Computed values

| Crystal | Space group | Functional | Result |
|---|---|---|---|
| In2Te3 | Imm2 | r²SCAN+SOC | spin-orbit-induced spin splitting in the valence band 7 meV; valence-band spin-splitting coefficient α 0.42 eV Å; energy separation of the spin-split conduction bands 10 meV; spin-splitting parameter α of the conduction band 0.50 eV Å |
| C13H17NO2Se | P-1, No. 2 | r²SCAN+SOC | spin-orbit-induced spin splitting in the valence band 0.00 meV; valence-band spin-splitting coefficient α 0.00 eV Å; energy separation of the spin-split conduction bands 0.00 meV; spin-splitting parameter α of the conduction band 0.00 eV Å |
| RbAuC2 | P4/mmm, No. 123 | r²SCAN+SOC | spin-orbit-induced spin splitting in the valence band 0.00 meV; valence-band spin-splitting coefficient α 0.00 eV Å; energy separation of the spin-split conduction bands 0.00 meV; spin-splitting parameter α of the conduction band 0.00 eV Å |
| C10H16N4O2 | P-1, No. 2 | r²SCAN+SOC | spin-orbit-induced spin splitting in the valence band 0.00 meV; valence-band spin-splitting coefficient α 0.00 eV Å; energy separation of the spin-split conduction bands 0.00 meV; spin-splitting parameter α of the conduction band 0.00 eV Å |
| C10H8BrNO3 | P21 | r²SCAN+SOC | spin-orbit-induced spin splitting in the valence band 0.00 meV; energy separation of the spin-split conduction bands 0.00 meV |
| C18H12N6NiS4 | P-1, No. 2 | r²SCAN+SOC | spin-orbit-induced spin splitting in the valence band 0.00 meV; valence-band spin-splitting coefficient α 0.00 eV Å; energy separation of the spin-split conduction bands 0.00 meV; spin-splitting parameter α of the conduction band 0.00 eV Å |
| BaZnOTe | Cmcm, No. 63 | r²SCAN+SOC | spin-orbit-induced spin splitting in the valence band 0.00 meV; valence-band spin-splitting coefficient α 0.00 eV Å; energy separation of the spin-split conduction bands 0.00 meV; spin-splitting parameter α of the conduction band 0.00 eV Å |
| C13H16O4S | P21, No. 4 | r²SCAN+SOC | spin-orbit-induced spin splitting in the valence band 0.00 meV; energy separation of the spin-split conduction bands 0.00 meV |
| Y4RuCl4 | C2/c, No. 15 | r²SCAN+SOC | spin-orbit-induced spin splitting in the valence band 0.00 meV; valence-band spin-splitting coefficient α 0.00 eV Å; energy separation of the spin-split conduction bands 0.00 meV; spin-splitting parameter α of the conduction band 0.00 eV Å |
| Tl2Ba4O6(CO3) | Cm, No. 8 | r²SCAN+SOC | spin-orbit-induced spin splitting in the valence band 7 meV; valence-band spin-splitting coefficient α 0.10 eV Å; energy separation of the spin-split conduction bands 0.00 meV |
| silver metagermanate (Ag2GeO3) | Cmc21, No. 36 | r²SCAN+SOC | spin-orbit-induced spin splitting in the valence band 72 meV; valence-band spin-splitting coefficient α 0.37 eV Å; energy separation of the spin-split conduction bands 0.00 meV; spin-splitting parameter α of the conduction band 0.12 eV Å |
| AgScTe2 | P-3m1 | r²SCAN+SOC | spin-orbit-induced spin splitting in the valence band 0.00 meV; valence-band spin-splitting coefficient α 0.00 eV Å; energy separation of the spin-split conduction bands 0.00 meV; spin-splitting parameter α of the conduction band 0.00 eV Å |
| C15H16N2O4S | P-1 | r²SCAN+SOC | spin-orbit-induced spin splitting in the valence band 0.00 meV; valence-band spin-splitting coefficient α 0.00 eV Å; energy separation of the spin-split conduction bands 0.00 meV; spin-splitting parameter α of the conduction band 0.00 eV Å |
| C7H7NO5 | P21/c | r²SCAN+SOC | spin-orbit-induced spin splitting in the valence band 0.00 meV; valence-band spin-splitting coefficient α 0.00 eV Å; energy separation of the spin-split conduction bands 0.00 meV; spin-splitting parameter α of the conduction band 0.00 eV Å |
| Li2CaH4 | I41/amd, No. 141 | r²SCAN+SOC | spin-orbit-induced spin splitting in the valence band 0.00 meV; valence-band spin-splitting coefficient α 0.00 eV Å; energy separation of the spin-split conduction bands 0.00 meV; spin-splitting parameter α of the conduction band 0.00 eV Å |
| C15H13ClO5 | P-1, No. 2 | r²SCAN+SOC | spin-orbit-induced spin splitting in the valence band 0.00 meV; valence-band spin-splitting coefficient α 0.00 eV Å; energy separation of the spin-split conduction bands 0.00 meV; spin-splitting parameter α of the conduction band 0.00 eV Å |
| SeOF | P1, No. 1 | r²SCAN+SOC | spin-orbit-induced spin splitting in the valence band 5 meV; valence-band spin-splitting coefficient α 0.09 eV Å; energy separation of the spin-split conduction bands 13 meV; spin-splitting parameter α of the conduction band 0.20 eV Å |
| Ba3WN4 | Pmn21, No. 31 | r²SCAN+SOC | spin-orbit-induced spin splitting in the valence band 0.00 meV; energy separation of the spin-split conduction bands 0.00 meV |
| BZT (barium zinc tantalate) | - | r²SCAN+SOC | spin-orbit-induced spin splitting in the valence band 0.00 meV; valence-band spin-splitting coefficient α 0.00 eV Å; spin-orbit split-off energy of the conduction band 0.33 eV; energy separation of the spin-split conduction bands 0.00 meV; spin-splitting parameter α of the conduction band 0.00 eV Å |
| BaHg(SeO3)2 | R-3, No. 148 | r²SCAN+SOC | spin-orbit-induced spin splitting in the valence band 0.00 meV; valence-band spin-splitting coefficient α 0.00 eV Å; energy separation of the spin-split conduction bands 0.00 meV; spin-splitting parameter α of the conduction band 0.00 eV Å |
| Cs2SbI5 | I4mm, No. 107 | r²SCAN+SOC | spin-orbit-induced spin splitting in the valence band 34 meV; valence-band spin-splitting coefficient α 0.41 eV Å; energy separation of the spin-split conduction bands 22 meV; spin-splitting parameter α of the conduction band 0.28 eV Å |
| Cs2ZnRu(CN)6 | Fm-3m, No. 225 | r²SCAN+SOC | spin-orbit-induced spin splitting in the valence band 0.00 meV; valence-band spin-splitting coefficient α 0.00 eV Å; energy separation of the spin-split conduction bands 0.00 meV; spin-splitting parameter α of the conduction band 0.00 eV Å |
| BaYZn3GaO7 | P63mc, No. 186 | r²SCAN+SOC | spin-orbit-induced spin splitting in the valence band 0.00 meV; energy separation of the spin-split conduction bands 0.00 meV |
| Fr2GaAlSe4 | C2, No. 5 | r²SCAN+SOC | spin-orbit-induced spin splitting in the valence band 0.00 meV; energy separation of the spin-split conduction bands 0.00 meV |
| BaAg2SnSe4 | Ama2, No. 40 | r²SCAN+SOC | spin-orbit-induced spin splitting in the valence band 0.00 meV; valence-band spin-splitting coefficient α 0.14 eV Å; energy separation of the spin-split conduction bands 0.00 meV; spin-splitting parameter α of the conduction band 0.05 eV Å |
| CsAgBaCl4 | P21/m, No. 11 | r²SCAN+SOC | spin-orbit-induced spin splitting in the valence band 0.00 meV; valence-band spin-splitting coefficient α 0.00 eV Å; energy separation of the spin-split conduction bands 0.00 meV; spin-splitting parameter α of the conduction band 0.00 eV Å |
| K3NaZn2Sn2 | Pm, No. 6 | r²SCAN+SOC | spin-orbit-induced spin splitting in the valence band 0.00 meV; energy separation of the spin-split conduction bands 12 meV |
| NaMgIrH6 | P-43m, No. 215 | r²SCAN+SOC | spin-orbit-induced spin splitting in the valence band 18 meV; spin-orbit split-off energy of the conduction band 0.002 eV; energy separation of the spin-split conduction bands 0.00 meV |
| C8H12O2 | P21/c | r²SCAN+SOC | spin-orbit-induced spin splitting in the valence band 0.00 meV; valence-band spin-splitting coefficient α 0.00 eV Å; energy separation of the spin-split conduction bands 0.00 meV; spin-splitting parameter α of the conduction band 0.00 eV Å |
| Y4Ti3GeO14 | R-3m, No. 166 | r²SCAN+SOC | spin-orbit-induced spin splitting in the valence band 0.00 meV; valence-band spin-splitting coefficient α 0.00 eV Å; energy separation of the spin-split conduction bands 0.00 meV; spin-splitting parameter α of the conduction band 0.00 eV Å |
| Cu6PS5Br | R3c, No. 161 | r²SCAN+SOC | spin-orbit-induced spin splitting in the valence band 0.00 meV; energy separation of the spin-split conduction bands 0.00 meV |
| Na3IrF6 | P21/c | r²SCAN+SOC | spin-orbit-induced spin splitting in the valence band 0.00 meV; valence-band spin-splitting coefficient α 0.00 eV Å; energy separation of the spin-split conduction bands 0.00 meV; spin-splitting parameter α of the conduction band 0.00 eV Å |